First-principles data

[PBEsol] InGa5Sb6 in P31m: lowest optical phonon at the zone centre (negative if imaginary) = 34.97 cm⁻¹, mean lattice thermal conductivity at 300 K = 13.79 W/(m K), lattice thermal conductivity across the c axis at 300 K = 13.57 W/(m K), lattice thermal conductivity along the c axis at 300 K = 14.21 W/(m K), mean lattice thermal conductivity at 300 K with a single isotope of each element = 13.94 W/(m K)
[PBEsol] Ca2MgNAs in P4/mmm, no. 123: lowest optical phonon at the zone centre (negative if imaginary) = 56.02 cm⁻¹